* monoclinic ordered Ba0.75Ca0.25PAs [Cm]: HSE06 calculated band gap 0.00 eV
* orthorhombic CsPO3 (caesium metaphosphate) [Immm]: B1WC calculated band gap 6.43 eV
* rhombohedral GaCdAsSe [R3m], on the lattice of CdInAsSe: HISS+SOC calculated band gap 0.59 eV
* trigonal NbSi5C6 [P3m1]: PBEsol+SOC calculated band gap 0.00 eV